DFT results

formula, space group, case, functional, principal ¹³C hyperfine coupling constant of smallest magnitude [MHz], A(¹³C) principal value (second largest in magnitude) [MHz], principal ¹³C hyperfine coupling constant of largest magnitude [MHz], core-polarization contribution to the ¹³C isotropic hyperfine coupling constant [MHz]
4H-SiC, P63mc, "interstitial W, 4H polytype, charge +3, spin 1/2, about Cs symmetry, nucleus: C with 4 Si at 1.77 to 1.90 Å, 4.09 Å from the atom with the most spin, mean of 2 alike", HSE06, 7.36, 7.38, 12.4, -1.47